Computed values

| crystal | space group | method | maximum altermagnetic spin splitting [eV] | average altermagnetic spin splitting [eV] | energy gain of the most stable altermagnetic configuration over the lowest non-altermagnetic one [meV per magnetic atom] |
|---|---|---|---|---|---|
| BaNiO2 | I-42d | r²SCAN+U | 0.20 | 0.052 | 0.5 |